DFT results

formula & symmetry & theory & result \\
\hline
Ba$_{2}$CrH$_{7}$ & C2/c & r2SCAN & electrons per atom (filled shells, Ba 5p) 6.0; band centre from the valence band top (filled shells, Ba 5p) -11.45 eV; electrons per atom (filled shells, Cr 3d) 4.9; band centre from the valence band top (filled shells, Cr 3d) -0.81 eV; electrons per atom (filled shells, H 1s) 1.5; band centre from the valence band top (filled shells, H 1s) -1.56 eV \\
Cs$_{3}$Sr$_{2}$CaBr$_{9}$ & P$\bar{3}$m1 & HSE06 & calculated least direct gap 5.64 eV; calculated band gap with spin-orbit coupling 5.42 eV \\